DFT results

[r²SCAN+rVV10] clean TiN(100), butanethiol adsorbed, simulation cell cross-section 1.16 nm²: d_min(S_molecule–Ti_surface) = 2.68 angstrom, Bader net charge of the adsorbate = -0.04 e